SiF3-SiF3 + F⁻ in water, Si-Si bond cleavage (cluster model of silicon), with 3 extra explicit water molecules and 1 M etchant, via an associative route; ωB97M-V/C-PCM//B3LYP-D4 (remark: this method missed its lab check); Gibbs energy of the fourth intermediate relative to the separated reactants, with the bond broken and a new group on the center, 25 °C -41.1 kJ mol⁻¹; product-complex free energy at 25 °C, referenced to the free reactants -177.6 kJ mol⁻¹
amorphous ternary oxide containing indium and zinc in a mole ratio of 5 to 1, O atom (bonded to 3 In; to 4 In without the defect; 3.67 Å from the defect) at interstitial H (charge -1; as a hydroxyl; nearest metals In at 2.5 Å, In at 2.5 Å, In at 2.6 Å, In at 2.9 Å and In at 2.9 Å); LAK on r2SCAN geometries (remark: such values missed their lab check; a learned potential made the glass; the structure isn't a minimum in HSE06; it may ionize in a larger cell; metals trap two of the electrons, and in HSE06 such forms are almost never as stable as charge +1; includes a lasting rearrangement of the glass); ¹⁷O quadrupolar coupling constant C_Q 3.16 MHz
cyclo[C(CHCH2)CHCHCHCH]* → cyclo[C(CHCH)CHCHCHCH]* + H* on the Al-terminated (10-11) surface of Ni2Al3; harmonic transition-state theory on optB88-vdW//rev-vdW-DF2 (remark: the same calculation in rev-vdW-DF2 missed its lab check on barriers); log₁₀ of the forward rate constant k_f (s⁻¹) at 200 °C -4.3; log₁₀ of the forward rate constant k_f (s⁻¹) at 300 °C -1.2; log₁₀ of the forward rate constant k_f (s⁻¹) at 400 °C 1.0; log10 k_b (s⁻¹ per site, unit coverages) at 300 °C 0.0
antiparallel MgBr2/SnSe2 heterobilayer (MgBr2 on top) in AbC CbA stacking, bottom-up stacking notation, uppercase anions, strained into a commensurate 1×1 cell; DFT-LDA (remark: not checked against measurements); total energy minus that of the AbC AcB-stacked structure 51.76 meV per unit cell; van der Waals gap (distance between facing atomic planes) 3.765 Å; electrostatic potential of the top vacuum region relative to the bottom one 63.5 mV
Co-doped Σ5 (001) twist grain boundary of fcc Cu, sitting substitutionally on Cu positions, solute excess counted as 3.13 solute atoms per nm²; GGA-PBEsol; magnetic moment of the Co solute 1.52 μ_B
a-C:H with a hydrogen content of 36 at.% (simulation cell C96H54), reaction C=C + HBr → C(Br)-CH of one molecule with one C=C bond, at one 1.34 Å bond picked as typical, with the attacked C bonded to 1 H and 2 C, and the double bond's other C to 3 C at angles of 114° and 123° to the bond; PBE0-D3(BJ) on r2SCAN+rVV10 geometries (remark: the glass is a bond-switching model; the highest of 2 saddles); calculated transition-state band gap at Γ 2.45 eV
hydroxylated (-111) surface of monoclinic HfO2 with 2.3 terminal and 2.3 bridging OH groups per nm², Ir atom (in C10H14IrO4; bonded to 4 O, and to 2 O of the surface) of the adsorbed product of the step O-H* + Ir(acac)3 → O-Ir(acac)2* + Hacac, 0.76 nm⁻² coverage; r2SCAN ΔSCF on r2SCAN+rVV10 geometries (remark: not checked against measurements; the product may have lower forms; less sure for a transition metal in a compound); core-level Ir 4f7/2 binding-energy shift (relative to Ir bonded to 6 O in gaseous Ir(acac)3) 0.18 eV; initial-state part of the Ir 4f7/2 shift (relative to Ir bonded to 6 O in gaseous Ir(acac)3) 0.95 eV; final-state (screening) part of the Ir 4f7/2 shift (relative to Ir bonded to 6 O in gaseous Ir(acac)3) -0.77 eV
amorphous Y2Si2O7, one Kr atom; transition-state theory on rev-vdW-DF2 on r2SCAN+rVV10 geometries (remark: not checked against measurements; a learned potential made the glass; uncertain by an order of magnitude or more; a real film may be far more permeable; in some cells a lower path may be missing, or counted from a lower form of the glass); log10 of the permeability coefficient in mol/(m·s·Pa) at infinite dilution and 25 °C, median over 5 simulation cells -91.2; log10 of the permeability coefficient in mol/(m·s·Pa) at infinite dilution and 200 °C, median over 5 simulation cells -62.8; log10 of the permeability coefficient in mol/(m·s·Pa) at infinite dilution and 400 °C, median over 5 simulation cells -48.4; log10 of the permeability coefficient in mol/(m·s·Pa) at infinite dilution and 900 °C, median over 5 simulation cells -33.9